Computed values

C at the 70° (10 -6 -4 1)/(8 -6 -2 -9) asymmetric GB in hcp Ru (lowest arrangement found, 7.94 solute atoms per nm²) was studied in PBEsol + Landauer transport (remark: the same calculation in r2SCAN missed its lab check on pure metals' clean boundaries; the solute changed the boundary's structure), where its RA_doped − RA_clean equals 0.107 fΩ m², its resistance–area product (RA) equals 0.869 fΩ m², its average reflection probability R for electrons incident from the (10 -6 -4 1) grain equals 55.0 %, its average reflection probability R for electrons incident from the (8 -6 -2 -9) grain equals 60.4 % and its ballistic Landauer conductance per unit area equals 0.6640 ×10¹⁵ S/m².
the reaction Ir(C2H4)(acac)* → Ir(acac)* + C2H4* on Ir(111) (acac: acetylacetonate) was studied in rev-vdW-DF2 (remark: this method puts whole depositions too far uphill), where its reaction energy relative to isolated adsorbed species, without coadsorbate interactions equals 0.15 eV.
One Cl2 molecule in densified non-crystalline SiO2 (at one cell's bottleneck, in a ring of 9 Si and 9 O atoms, centred 1.81 Å from the nearest atom of the undisturbed glass, closest contact Cl to O 2.54 Å) was studied in PBE0-D3(BJ) on r2SCAN+rVV10 geometries (remark: not checked against measurements; the glass is a bond-switching model; for the intact gas, which may also react with the glass), where its percolation barrier for permeation through the glass, measured from the free gas equals 3.30 eV and its migration barrier from the lowest-energy site to the highest saddle point on the most favorable path through the glass equals 2.99 eV.
The reaction PH2* → PH* + H* (decomposition of an adsorbed fragment; the group's H moves to a surface Ge atom that is two bonds from its site, and its P atom bonds to a surface Ge atom that is two bonds from its site) at the two atoms of one dimer (Ge-PH2 and Ge-H) on otherwise clean Ge(001)-2×1 (2.56 nm² cell) was studied in rev-vdW-DF2//r2SCAN+rVV10 (remark: not checked against measurements; a bare dimer is flat rather than buckled in some state), where its energy change of the reaction equals 0.72 eV and its energy of reaction to the product, lowest-energy site found equals 0.04 eV.
Within CCSD(T)//ωB97X-D3(BJ), the gas-phase ion-pair formation e⁻ + AlMe(OMe)2 → Al(OMe)2⁺ + CH3⁻ + e⁻ (remark: not checked against measurements) is found to have a reaction threshold energy from thermochemistry at 0 K of 10.35 eV.
layered hexagonal AlN doped with 16.7 cat% B, held flat (clamped to the wurtzite phase's (0001) plane at -3% biaxial strain, one quasi-random Al40B8N48 cell) was studied in r2SCAN+rVV10, where its average Bader charge per Al atom equals 2.51 e, its average Bader charge per B atom equals 2.30 e and its average Bader charge per N atom equals -2.47 e.
Within ωB97X-D3(BJ), gaseous ScH2(NH2)⁺ (doublet, rearranged, cation of: amidodihydridoscandium) is found to have a smallest Sc–H separation of 1.788 Å and a d(Sc–N) of 2.277 Å.
one Ir atom filling a single Ni vacancy 0.3 Å beneath the Ni/Si-terminated (111) facet of NiSi (axes b < a < c) was studied in BEEF-vdW on rescaled rev-vdW-DF2 geometries (remark: the same calculation in rev-vdW-DF2 missed its lab check on pure metals), where its Ir_Ni defect formation energy (μ_Ir from solid Ir, μ_Ni from ferromagnetic bulk Ni) equals -0.57 eV and its segregation energy relative to the equivalent site 4.0 Å below the surface (negative if this site is favored) equals -0.22 eV.
an adlayer of NH2 on Ru/Si-terminated CsCl-type RuSi(110) (0.97 nm² cell) was studied in rev-vdW-DF2, where its electron work function at a surface coverage of 8.2 nm⁻² equals 2.77 eV, its Δq_Bader per adsorbate (mean, negative for electron gain) at 8.2 nm⁻² equals -0.69 e, its electron work function at a surface coverage of 10.3 nm⁻² equals 2.86 eV, its Δq_Bader per adsorbate (mean, negative for electron gain) at 10.3 nm⁻² equals -0.64 e, its electron work function at a surface coverage of 12.3 nm⁻² equals 3.08 eV and its Δq_Bader per adsorbate (mean, negative for electron gain) at 12.3 nm⁻² equals -0.60 e.
The reaction N-H* + Hf(NEtMe)4 → N-Hf(NEtMe)3* + HNEtMe (Hf(NEtMe)4 = tetrakis(ethylmethylamido)hafnium) at a full inhibitor layer of acetic acid (bound by AcOH + NH2* → C2H3O2* + NH3; 4.3 per nm²), less one molecule per cell, on amorphous Si3N4 with 4.3×10¹⁴ cm⁻² NH2 and 4.3×10¹⁴ cm⁻² NH (1.16 nm² cell, gas at 10 Pa) was studied in transition-state theory on optB88-vdW//r2SCAN+rVV10 (remark: not checked against measurements; crowded by its periodic images; its edge-sharing tetrahedra may be unusually reactive; one patch of a glass that a learned potential made; the slab has a lower form; with estimated vibrations), where its log10 of the net rate per site in s⁻¹ at 150 °C, ignoring competing reactions equals -3.5, its log10 of the net rate per site in s⁻¹ at 250 °C, ignoring competing reactions equals -3.8 and its log10 of the net rate per site in s⁻¹ at 350 °C, ignoring competing reactions equals -4.1.
An In atom (neighbours O at 2.13, 2.15, 2.19 and 2.21 Å; nearest metal Zn at 3.01 Å; 1.92 Å from the defect) with the most spin in its sphere at an O vacancy (charge +1; the missing O was bonded to 1 In and 2 Zn; nearest metals Zn at 1.7 Å, In at 1.9 Å, Zn at 2.3 Å, In at 3.3 Å and Zn at 3.3 Å) in non-crystalline InGaZnO4 formed by cooling at 270 kelvin per picosecond was studied in HSE06 on r2SCAN geometries (remark: a learned potential made the glass; it may ionize in a larger cell; this form is never the stable one in HSE06), where its site-projected s spin magnetisation (PAW sphere) equals 0.149 electrons, its p-projected spin density integrated over the atomic PAW sphere equals 0.073 electrons and its spin-up minus spin-down d occupation in the atom's PAW sphere equals 0.009 electrons.
Within ωB97M-V//ωB97X-D3(BJ), the gas-phase dissociation Ta(NtBu)(NMe2)3⁺ → Ta(NtBu)(NMe2)2 + NMe2⁺ (remark: not checked against measurements; a ground state's spin is unsure; the ion is taken intact, though it has a lower isomer) is found to have an energy change on dissociation at 0 K of 5.71 eV.